Simulation summary

[PET-OMat-S (machine-learned potential)] monoclinic MoW4Ge3Si7 in Cm, no. 8: formation energy per atom = -0.22 eV/atom
[r²SCAN] WZ aluminium arsenide: formation energy per atom = -0.63 eV/atom; vs experimental value: AlAs (F-43m): formation enthalpy -116.32 kJ/mol (298.15 K)
[GGA-PBE] monoclinic Cu2In2Se3S in C2, no. 5: formation energy per atom = -0.45 eV/atom
[WC] orthorhombic ReFeCoNi in Pmmm, no. 47 (remark: not the ground state; doubtful: it includes the strain energy of another functional's geometry): formation energy per atom = 0.09 eV/atom
[revPBE] tetragonal TiWCo2 in P4/mmm, no. 123 (remark: doubtful: it includes the strain energy of another functional's geometry): formation energy per atom = -0.05 eV/atom
[GGA-PBEsol] orthorhombic CrFeCoNi in Pmm2, no. 25: formation energy per atom = 0.01 eV/atom
[TPSS] orthorhombic cobalt monogermanide in Pnma, no. 62 (remark: doubtful: it includes the strain energy of another functional's geometry): formation energy per atom = -0.23 eV/atom
[LAK] tetragonal Ba2La2CdO6 in I4/mmm, no. 139 (remark: doubtful: it includes the strain energy of another functional's geometry): formation energy per atom = -2.69 eV/atom